{"formula": "trigonal ZrSSe", "sg": "P3m1, trigonal", "xc": "PBE+D3(BJ)", "mass density [g cm⁻³]": 4.871, "⟨dNN⟩ [Å]": 2.627, "a-axis length [Å]": 3.601, "c-axis length [Å]": 24.56, "average Zr-site bond length (6 nearest neighbors) [Å]": 2.640}
{"formula": "CsCl-type CoAl", "case": "+1% biaxial strain in the (001) plane", "xc": "EAM (force field)", "elastic strain energy [meV atom⁻¹]": 0.427, "mean in-plane stress (negative in compression) [GPa]": 0.542}
{"formula": "BaMg2Al2", "sg": "Cm", "xc": "PET-OMat-S (machine-learned potential)", "incompressibility [GPa]": 32}
{"formula": "rhombohedral RbLuSe₂", "sg": "R-3m, rhombohedral", "case": "+3% uniaxial strain along [0001]", "xc": "DFT (PBE)", "minimum optical phonon frequency ω_min at the Γ point (imaginary modes negative) [cm⁻¹]": 56.80}